Computed values

With ωB97X-D3(BJ), we obtain for gaseous Ir(hfac) (name: (hexafluoroacetylacetonato)iridium) a ZPE correction of 1.863 eV. Calculations on gaseous GaMe2(CH2SiMe3)⁺ (doublet, cation of: dimethyl(trimethylsilylmethyl)gallium) with ωB97X-D3(BJ) yield a ZPE correction of 5.704 eV. Calculations on gaseous NiHI (name: hydridoiodonickel) with ωB97X-D3(BJ) yield a ZPE correction of 0.155 eV. With ωB97X-D3(BJ), we obtain for gaseous SF2Cl⁺ (singlet, cation of: chlorodifluorosulfur) a ZPE correction of 0.226 eV.